Calculated properties

With PBE, we obtain for a (001)-oriented CsGaS2-mC16 surface (film thickness 8.3 Å) an electron affinity χ of 2.66 eV. Calculations on a (010)-oriented In2AlAs2Sb surface in Imm2, no. 44 (film thickness 8.6 Å) with HSE06@PBE (remark: doubtful: the k-points may have missed a band edge, or a crossing of bands) yield an electron affinity χ of 3.71 eV. With PW91, we obtain for a (010)-oriented BeHgZnTe3 surface in Cm, no. 8 (film thickness 4.3 Å) an electron affinity χ of 3.44 eV. Calculations on a two-dimensional structure of 3R-zirconium dichloride (1-layer) with PBE+D3(BJ) yield an electron affinity χ of 3.03 eV. Experiment gives LiF (Fm-3m) an electron affinity of 1 eV (nanostructure, 15 nm nanocrystalline film on Si(001), not epitaxial, (e). With HSE06@PBE, we obtain for a (110)-oriented B1 lithium fluoride surface (film thickness 4.3 Å) an electron affinity χ of 1.00 eV. With PBEsol, we obtain for a (11-20)-oriented MgZnSe2 surface in R3m, no. 160 (film thickness 6.1 Å) an electron affinity χ of 3.56 eV. Calculations on a (100)-oriented hafnium titanate surface in Pmn21, no. 31 (film thickness 3.9 Å) with HSE06 yield an electron affinity χ of 2.78 eV. Calculations on a two-dimensional structure of gallium selenide (+2% in-plane biaxial strain) with r2SCAN yield an electron affinity χ of 3.88 eV.